Within r²SCAN, amorphous Co62Fe22P16 (remark: a learned potential made the glass) is found to have a density ρ of 7.968 g/cc, an average coordination number Z of 12.255, an average bond length d_avg of 2.510 Å and an energy of formation from the elements of -0.087 eV/atom.
Within r2SCAN+rVV10, amorphous Si78B22 oxide (remark: a learned potential made the glass) is found to have a density ρ of 2.144 g/cc, a Young modulus of 54.537 GPa, an average cation coordination number of 3.766, an average bond length d_avg of 1.575 Å and an energy of formation from the elements of -2.876 eV/atom.